formula, space group, system, functional, remark, result
4H-SiC, P63mc, "Ga on Si's site next to Ti on Si's site, 4H polytype, charge 0, spin 1/2, on the hexagonal site of Si and the quasi-cubic site of Si, about Cs symmetry, nucleus: C with 4 Si at 1.89 to 1.90 Å, 3.0 Å from the atom with the most spin, mean of 2 alike", DD-PBE0 on HSE06 geometries, probably depends on the cell's size, ¹³C Fermi contact term a 6.02 MHz; anisotropic ¹³C HFC A_aniso (A∥ = A_iso + 2A_aniso) 8.42 MHz; ∫(ρ↑ − ρ↓) dV over the atom's Voronoi cell 0.075 electrons
C, Fd-3m, "Pd on C's site, charge 0, spin 1, about C3v symmetry, nucleus: C with 4 C at 1.52 to 1.55 Å, 3.93 Å from the atom with the most spin, mean of 6 alike", r2SCAN on HSE06 geometries, in a test radical the isotropic part was over 25% off the all-electron value, ¹³C Fermi contact term a 20.0 MHz; anisotropic ¹³C HFC A_aniso (A∥ = A_iso + 2A_aniso) 2.00 MHz